Computed values

r²SCAN+SOC run on (001) ScGe₂ surface (space group Cmcm), film thickness 3.8 Å finished: electronic density of states near the Fermi level (within about 0.2 eV) = 0.190 states/eV per atom